DFT results

Formula & Symmetry & Case & Functional & Remark & Result \\
\hline
chromium manganese silicide (CrMn₂Si) & Fm-3m & (110)-oriented surface, t_film = 7.8 Å & r2SCAN & doubtful & density of electronic states g(E) within roughly 0.2 eV on either side of the Fermi level 0.567 states/eV per atom; spin polarisation near the Fermi level -31.72 %; largest local magnetic moment (spin contribution) 2.948 μB \\
hafnium zirconium molybdenum carbide (HfZr₂MoC₄) & R3m & - & r2SCAN & - & theoretical E_g 0.00 eV \\
CuK₃C₄N₄ & R3c & neutral Li in an interstitial position (Liᵢ), 24-atom supercell, referenced to the pure elements & SevenNet-0 (machine-learned potential) & - & defect formation energy -0.73 eV \\
cadmium tin tungsten oxide (CdSnWO₆) & P4₂nm & - & PBEsol & - & hole effective mass (harmonic mean over directions) 2.021 m0; Hill shear modulus 64.75 GPa; E_Hill 173.0 GPa; elastic stiffness constant C11 217.1 GPa; elastic stiffness constant C12 159.3 GPa \\
Fe7PtNi6 & P4/mmm & Mn substituting for Fe (site 1 of 4), 14.3% Mn & r2SCAN & - & density of electronic states g(E) within roughly 0.4 eV on either side of the Fermi level 0.617 states/eV per atom; spin polarisation near the Fermi level -49.95 %; total spin magnetic moment of the cell 24.85 μB; largest local magnetic moment (spin contribution) 3.531 μB \\
Sc₃Zn₂Ga intermetallic & P-3m1 & (11-20)-oriented surface, t_film = 9.3 Å & HSE12s & - & density of electronic states g(E) within roughly 0.2 eV on either side of the Fermi level 0.769 states/eV per atom \\
Si₂CN₄ & Aea2 & Si-site Mn (Mn_Si), dopant: Mn, 25% & PBEsol+U+SOC & - & theoretical E_LUMO − E_HOMO 0.351 eV \\
scandium zinc aluminum germanide (Sc₃ZnAl₃Ge₂) & P-62m & (10-10)-oriented surface, t_film = 17.6 Å & HISS & - & theoretical E_g 0.00 eV \\